vdW-DF-C09 gives Ga₅Mn₂Ti(100) (space group I4/mmm, No. 139) (5.7 Å thick) a magnetic moment of 0.69 μB/atom. hybrid DFT (HSE06) predicts that Fe(111) (space group Fm3̄m, No. 225) (7.9 Å thick) (remark: doubtful) has a magnetic moment of 2.87 μB/atom. hybrid DFT (HSE06) predicts that Fe5CoPd4 (space group Pmmm) has a magnetic moment of 1.96 μB/atom. DFT (r2SCAN) gives F₆NiPd(112̄0) (space group R3̄, No. 148) (7.4 Å thick) a magnetic moment of 0.25 μB/atom. HISS predicts that the (110) surface of Mn2Ga3 (space group P4/m) (8.5 Å film) has a magnetic moment of 1.63 μB/atom. DFT (PBEsol) gives C₂Ga₂MnMo₃(112̄0) (space group P3m1, No. 156) (6.0 Å thick) a magnetic moment of 0.32 μB/atom. DFT (r2SCAN) gives a (100) slab of Pd₂SnTi (~8 Å thick ({110} of the parent tetragonal lattice), outermost Pd replaced by Ni) a magnetic moment of 0.29 μB/atom. r2SCAN+D4 gives a freestanding sheet of C₂CuF₆O₆S₂ (space group P1̄, No. 2) (thickness of 2 layers) a magnetic moment of 0.06 μB/atom. DFT (PBEsol) gives the (11-20) surface of MnFe (space group R-3m) (6.1 Å film) (remark: doubtful: the cells may be in different spin or electronic states, so their differences needn't come from the stated change) a magnetic moment of 0.90 μB/atom. DFT (r2SCAN) predicts that AgInTi(001) (space group C2/m, No. 12) (9.6 Å thick) (remark: doubtful: a label or description may not fit the structure that was computed) has a magnetic moment of 0.48 μB/atom. DFT (PBEsol) gives CFeLaN(100) (space group P4/nmm, No. 129) (5.4 Å thick) a magnetic moment of 0.29 μB/atom. rVV10 predicts that a freestanding sheet of Br₆Li₂Ru (space group P3̄1m, No. 162) (layer count 1) has a magnetic moment of 0.22 μB/atom.